DFT results

Cu2ZnSiS2Te2 (space group C2), Sb substituting for Te, 1 in 8
functional: DFT (r2SCAN)
lattice constant a: 12.45 Å
lattice constant b: 5.580 Å
lattice constant c: 5.576 Å
mean distance from the doped site to its 4 nearest neighbours: 2.554 Å
change in volume per atom: -0.084 %

hexagonal tungsten carbide, iron substitutional on tungsten, 1 in every 18 substituted
functional: DFT (r2SCAN)
lattice constant a: 2.904 Å
lattice constant c: 2.820 Å
mean distance from the doped site to its 6 nearest neighbours: 2.168 Å
change in volume per atom: -1.119 %

Ti2AlC MAX phase (space group P63/mmc), Ag substituting for Al, 1 in 8
functional: DFT (r2SCAN)
lattice constant a: 3.053 Å
lattice constant c: 13.80 Å
mean distance from the doped site to its 12 nearest neighbours: 2.987 Å
change in volume per atom: 0.466 %

HfTi4NbN6 (space group P4mm)
functional: DFT (r2SCAN)
lattice constant a: 3.064 Å
lattice constant c: 12.97 Å

Zn$_{5}$Mg$_{3}$S$_{5}$Se$_{3}$ (space group Pm, #6), chlorine substitutional on selenium (site 3 of 3), 1 in every 6 substituted
functional: DFT (r2SCAN)
lattice constant a: 6.878 Å
lattice constant b: 3.974 Å
lattice constant c: 12.98 Å
mean distance from the doped site to its 4 nearest neighbours: 2.588 Å
change in volume per atom: 1.050 %

SiO2 (space group Pnnm)
functional: hybrid DFT (HSE06)
lattice constant a: 5.040 Å
lattice constant b: 8.847 Å
lattice constant c: 8.706 Å

lead(II,IV) oxide (Pb$_{3}$O$_{4}$) (space group Pbam, #55), zinc substitutional on lead (site 2 of 2), 1 in every 12 substituted
functional: DFT (r2SCAN)
lattice constant a: 7.036 Å
lattice constant b: 9.885 Å
lattice constant c: 3.443 Å
mean distance from the doped site to its 6 nearest neighbours: 2.392 Å
change in volume per atom: 0.345 %

Cu$_{3}$FeZr$_{4}$ (space group P4/mmm, #123)
functional: DFT (PBEsol)
lattice constant a: 3.183 Å
lattice constant c: 13.00 Å
density: 7.710 g/cm³
mean distance to the nearest neighbour: 2.766 Å
shortest distance between two atoms: 2.718 Å

SnPb$_{6}$S$_{7}$ (space group Immm, #71), chlorine substitutional on sulfur (site 4 of 4), 1 in every 14 substituted
functional: DFT (r2SCAN)
lattice constant a: 4.255 Å
lattice constant b: 5.980 Å
lattice constant c: 29.37 Å
mean distance from the doped site to its 6 nearest neighbours: 3.129 Å
change in volume per atom: 1.201 %

Al$_{4}$Au$_{3}$La$_{2}$Ge (space group C222, #21), silicon substitutional on aluminum (site 3 of 3), 1 in every 12 substituted
functional: DFT (r2SCAN)
lattice constant a: 6.288 Å
lattice constant b: 6.307 Å
lattice constant c: 10.38 Å
mean distance from the doped site to its 5 nearest neighbours: 2.547 Å
change in volume per atom: -0.436 %

AlGa$_{7}$N$_{6}$P$_{2}$ (space group Cm, #8), sulfur substitutional on phosphorus (next to 1 Al and 3 Ga), 1 in every 4 substituted
functional: DFT (r2SCAN)
lattice constant a: 12.49 Å
lattice constant b: 3.331 Å
lattice constant c: 11.59 Å
mean distance from the doped site to its 4 nearest neighbours: 2.327 Å
change in volume per atom: 0.769 %

Al$_{4}$NiIr$_{2}$Ru (space group P4mm, #99)
functional: DFT (r2SCAN)
lattice constant a: 2.982 Å
lattice constant c: 11.66 Å
density: 10.44 g/cm³
mean distance to the nearest neighbour: 2.539 Å
shortest distance between two atoms: 2.494 Å